Compound  Space group  Case  experiment  Method  Remark  Result
rock-salt HfN  Fm3̄m  scandium incorporated on the hafnium sublattice, 1 in 27  -  PET-OMat-S (machine-learned potential)  -  substitutional energy -0.78 eV
ordered NbMo₁.₅W₀.₅  P3m1  -  -  PET-MAD-S 1.6 (machine-learned potential)  -  B0 171 GPa
Hf₃Zn₂CoGa₃  P6̄  -  -  PBEsol  -  ΔHf -0.41 eV per atom
ordered Sn₀.₀₆₂₅Ge₀.₀₆₂₅Si₀.₈₇₅  Cm  -  -  GFN1-xTB (tight binding)  -  B0 81 GPa
Sc₄Y₂O₉  R3  -  -  PBEsol  -  computed width of the largest electronic gap close to EF 3.670 eV; computed occupied-unoccupied gap 3.670 eV
HfTi2N3  P2/m  neutral N vacancy (site 3 of 4), 24-atom cell, from the pure elements  -  SevenNet-l3i5 (machine-learned potential)  -  E_form 3.10 eV
Ga₇FeSe₈  Cm  middle pair  -  PBE+D3(BJ)  -  E(pair) − E(isolated defects) 0.037 eV
CaPbZrTiO₆  Pm  -  -  PBEsol  doubtful  effective mass of electrons 0.96 m_e
Al2PAs  R3m  Ge substituting for As, under -1.2% of biaxial strain in the (0001) plane ({111} on the underlying cubic axes), 14.3% Ge  -  PBEsol  -  computed width of the largest electronic gap close to EF 0.849 eV; computed occupied-unoccupied gap 0.000 eV
layered Li₂MnO₃  C2/m  nitrogen incorporated on the oxygen sublattice (site 2 of 2), 1 in 18  -  r2SCAN  -  total spin moment ms of the cell 1 μB; maximum local spin moment 2.480 μB
delafossite CuInO₂  R3̄m  (101̄0) facet, 3.8 Å film  -  PBEsol  -  average nearest-neighbor distance 1.859 Å; distance between the top and bottom atomic planes of the slab 2.804 Å; minimum distance between any two atoms 1.720 Å
PtIn₂  Fm3̄m  -  a = 6.36 Å (CaF2 type)  r2SCAN  -  cell length a 6.411 Å
BaSr₃BiSb  Imm2  -  -  PBEsol  -  computed band gap 0.00 eV
InRu  Pm3̄m  -  -  PBEsol  -  cell length a 3.183 Å
Al₃BP₄  Cm  (010) facet, 3.7 Å film  -  PBE  -  E_surf 0.54 J m-2
orthorhombic ZnSiN₂  Pna2₁  gallium incorporated on the silicon sublattice, 1 in 8  -  PBE+D3(BJ)  -  computed width of the largest electronic gap close to EF 3.159 eV; computed occupied-unoccupied gap 0.000 eV